intermetallic NaPd₃Hg₅(0001) slab [#191] by r2SCAN => E_surf 0.36 J/m^2
Sc2ZnAl [Fm-3m], (100) surface by r2SCAN+rVV10 => E_surf 1.81 J/m^2